Calculations on the reaction HfCp(NMe2)3 → Hf(C5H5)(NMe2)2* + NMe2* (HfCp(NMe2)3 = (cyclopentadienyl)tris(dimethylamido)hafnium) on bare TiN(100) (1.16 nm² cell) with r²SCAN+rVV10 (remark: not checked against measurements) yield a reaction energy to the adsorbed products relative to the separated reactants (annealed surface) of -2.38 eV. Calculations on the aqueous cleavage of the Hf-O bond of HfF3-OSi(OH)3 (a cluster model of a silicate of Hf) by water (+3 explicit H2O, pure H2O, hydrolysis) with ωB97M-V/SMD//B3LYP-D4 (remark: this method missed its lab check; includes the metal's uptake of water; the metal may hold too few waters; forms with a further bridge, which can be much lower, were left out) yield a complexation free energy at 25 °C (reactant complex minus separated reactants) of -91.3 kJ/mol and a G(product complex) − G(separated reactants) at 25 °C of -65.1 kJ/mol. With harmonic transition-state theory on r²SCAN+rVV10//rev-vdW-DF2, we obtain for SiCl₂I₂* dissociation to SiCl₂I* + I* on the CoSi(100) surface exposing both Co and Si (remark: the same calculation in rev-vdW-DF2 missed its lab check on barriers; an adsorbed state has a lower form, perhaps behind a barrier; the slab's lower magnetic state isn't used) a log10 kf(200 °C) in s⁻¹ of 10.6, a log10 kf(300 °C) in s⁻¹ of 10.9 and a log10 kf(400 °C) in s⁻¹ of 11.2. Calculations on the reaction Si2H6* → 2 SiH3* on Mo(110) precovered with 3.6 Br per nm² (1.12 nm² cell) with harmonic transition-state theory on rev-vdW-DF2 (remark: this method missed its lab check on clean surfaces' barriers; only an estimate, as no saddle converged; further bonds break past the saddle) yield a common logarithm of the reaction probability per surface collision from the gas phase at 300 °C, layer blocking not included of 0.0.